Simulation summary

crystal; space group; functional; remark; energy relative to the composition-weighted average of HfTi3O8 and HfSn3O8 in their P3m1 forms [meV/atom]
trigonal HfTiSn2O8; P3m1; DFT-PBEsol; doubtful: the cell and its end members may not have kept one structure; -22.77